| Crystal | Space group | Case | Method | Result |
|---|---|---|---|---|
| Ga5AlN6 | No. 8 | -3.6% biaxial strain in the (001) plane | GGA-PBEsol | longest distance from Al to its first shell of neighbours 1.877 Å; strain normal to the (001) plane 2.703 % |
| In4AlSb5 | No. 44 | - | GGA-PBEsol | longest distance from Al to its first shell of neighbours 2.711 Å |
| GaAl3N4 | No. 6 | -2% uniaxial strain along [100] | GGA-PBE | longest distance from Al to its first shell of neighbours 1.911 Å; mean transverse strain 0.408 % |
| Ga2AlBP4 | No. 6 | -4.5% biaxial strain in the (001) plane | GGA-PBEsol | longest distance from Al to its first shell of neighbours 2.307 Å; strain normal to the (001) plane 2.824 % |